We ran r2SCAN+rVV10 on an isolated H adatom on single-layer MoS2 and found that its distance to the nearest S atom (at the easiest hop's saddle) is 1.71 Å, its height above the clean surface's outermost atom (at the easiest hop's saddle) is 0.84 Å, its Bader charge (at the easiest hop's saddle) is 0.11 e and its magnitude of its Hirshfeld spin moment (at the easiest hop's saddle) is 0.14 μB.
We ran r2SCAN+rVV10 on W/1T-HfS2 monolayer (single adatom) and found that its distance to the nearest S atom (at its lowest site) is 2.31 Å, its height above the clean surface's outermost atom (at its lowest site) is 0.68 Å, its Bader charge (at its lowest site) is 0.70 e and its magnitude of its Hirshfeld spin moment (at its lowest site) is 0.00 μB.